At the r2SCAN+rVV10 level, amorphous (SnO2)0.798(Ga2O3)0.124(GeO2)0.079 (remark: a learned potential made the glass) shows a density of 6.195 g/cm³, a Young's modulus (Y) of 119 GPa, a mean cationic coordination number ⟨CN⟩ of 5.56, a mean bond length ⟨d⟩ of 2.026 Å and a formation energy relative to the pure elements of -1.78 eV/atom. At the r2SCAN+rVV10 level, amorphous Ge8Te27S65 (at.%) (remark: a learned potential made the glass) shows a density of 3.437 g/cm³, a Young's modulus (Y) of 13.6 GPa, a mean coordination of 2.22, a mean bond length ⟨d⟩ of 2.326 Å and a formation energy relative to the pure elements of 0.0337 eV/atom. At the r2SCAN level, amorphous AlLaHfOxNy (Al:La:Hf = 72:19:9, O:N = 93:7) (remark: a learned potential made the glass) shows a static dielectric constant ε_0 of 13.0. At the r2SCAN with HSE06's shift level, amorphous (HfO2)0.514(La2O3)0.215(Al2O3)0.174(ZrO2)0.097 (remark: a learned potential made the glass) shows a calculated E_Tauc of 5.51 eV and a refractive index at 633 nm of 1.980. At the r2SCAN with HSE06's shift level, amorphous Ge12Sb26Se25S37 (at.%) (remark: a learned potential made the glass; this method failed a lab check: Tauc gap, between like materials) shows a calculated E_Tauc of 1.87 eV. At the r2SCAN level, amorphous (TiO2)0.4(HfO2)0.35(Lu2O3)0.175(Y2O3)0.075 (remark: a learned potential made the glass) shows a static dielectric constant ε_0 of 20.4. According to r2SCAN with HSE06's shift, amorphous (HfO2)0.699(MgO)0.208(Nb2O5)0.055(Al2O3)0.038 (remark: a learned potential made the glass) has a calculated E_Tauc of 4.57 eV and a refractive index at 633 nm of 2.053. According to r2SCAN, amorphous Hf₀.₅₄Si₀.₃₅La₀.₁₁O₁.₉₄₅ (remark: a learned potential made the glass) has a static dielectric constant ε_0 of 13.1.